Computed values

Co5H (I4/m), transition: Curie
functional: PBE linear response, Monte Carlo
Curie temperature by linear response: 1346 K

nickel(III) phosphate (NiPO4) (C2/c)
functional: r2SCAN meta-GGA
calculated band gap: 0.00 eV

K3NiSiO5 (P1)
functional: r²SCAN+U
remark: the magnetic order is undecided
largest atomic moment: 0.81 μB
magnetisation: 0.07 T
lead of parallel spins over the best other order: 0.0 meV per magnetic atom

CsAg2F6 (I422)
functional: r2SCAN meta-GGA
energy of formation: -1.69 eV per atom

CsAgBr3 (C2221)
functional: r2SCAN meta-GGA
energy of formation: -1.08 eV per atom

WMn2B (I4/mcm)
functional: r2SCAN meta-GGA
net moment: 0.00 μB per atom

Ba3(BO3)P (R3m)
functional: G0W0@r²SCAN, before the exciton
calculated band gap by G0W0, before the exciton: 2.65 eV

NaScSe2 (P21/m)
functional: r2SCAN meta-GGA
net moment: 0.00 μB per atom